Within DD-RSH-CAM, W at the Hf position in monoclinic hafnium dioxide (No. 14) is found to have a nearest-neighbour W–O distance, charge state -3 of 2.03 Å, a W off-site displacement, q = -3 of 0.65 Å, a nearest-neighbour W–O distance, charge state -4 of 2.08 Å and a W off-site displacement, q = -4 of 0.66 Å.